Calculated properties

Compound; System; Functional; Remark; Nuclear quadrupole coupling constant C_Q of ⁶⁷Zn [MHz]; Quadrupole asymmetry parameter η
amorphous InGaZnO4 cooled from the melt at 3 K/ps; "Zn atom (bonded to 4 O and 1 H; to 4 O without the defect; 2.16 Å from the defect) at an O vacancy holding one H (charge -1; as H on metal; the missing O was bonded to 2 In, 1 Ga and 1 Zn; nearest metals Zn at 1.7 Å, Ga at 1.7 Å, In at 2.0 Å, In at 2.3 Å and Zn at 3.2 Å)"; DFT-r2SCAN; "such values missed their lab check; a learned potential made the glass; it may ionize in a larger cell; metals trap two of the electrons, and in HSE06 such forms are almost never as stable as charge +1"; -19.1; 0.33